DFT results

compound	space group	case	functional	remark	result
monoclinic Al$_7$BN$_8$	Cm	lead incorporated on the aluminum sublattice (Pb$_{Al}$), an ordered alloy, on the 4b site with 4 N neighbours at a mean 1.90 Å	DD-RSH-CAM	-	nearest-neighbor Pb-N distance (charge state +1) 2.07 Å; off-centre displacement of the Pb atom at charge +1 0.04 Å; nearest-neighbor Pb-N distance (charge state 0) 2.13 Å; off-centre displacement of the Pb atom at charge 0 0.16 Å; nearest-neighbor Pb-N distance (charge state -1) 2.18 Å; off-centre displacement of the Pb atom at charge -1 0.15 Å
Si2CN4	Aea2	Pb on Si's site	DD-RSH-CAM	this charge state isn't settled	nearest-neighbor Pb-N distance (charge state +1) 2.03 Å; off-centre displacement of the Pb atom at charge +1 0.50 Å; nearest-neighbor Pb-N distance (charge state 0) 2.05 Å; off-centre displacement of the Pb atom at charge 0 0.32 Å; nearest-neighbor Pb-N distance (charge state -2) 2.27 Å; off-centre displacement of the Pb atom at charge -2 0.87 Å